DFT results

Compound	Symmetry	Case	Theory	Remark	Result
LiEuTiO4	Pbcm	-	r²SCAN	has imaginary modes; may be too low, without LO-TO splitting	highest lattice vibrational frequency 858 cm-1
WTeSe	P-3m1	-	r2SCAN+rVV10	-	tungsten phonon band centre 154 cm-1; tellurium phonon band centre 151 cm-1; selenium phonon band centre 192 cm-1
Mg4MnTe4Se	I-4	-	r2SCAN+rVV10	without LO-TO splitting	highest phonon wavenumber at q = 0 (without LO–TO splitting) 286 cm-1
LiMoS2	P-1	mobile electrons	r2SCAN + SOC	The undoped crystal's own electrons and holes change the coefficient by 10 μV/K or more up to 10¹⁸ per cm³ at 900 K, and the second set's often at heavier doping and lower temperature too. Those values hang on the gap, and on giving electrons and holes the same relaxation time. r2SCAN usually makes a gap too narrow. HSE06 gives these bands a gap of 1.59 eV	Seebeck coefficient α for a doping density of 1e+18/cm³ at 600 K -724 μV K⁻¹; Seebeck coefficient α for a doping density of 1e+19/cm³ at 600 K -526 μV K⁻¹; Seebeck coefficient α for a doping density of 1e+20/cm³ at 600 K -329 μV K⁻¹; Seebeck coefficient α for a doping density of 1e+21/cm³ at 600 K -142 μV K⁻¹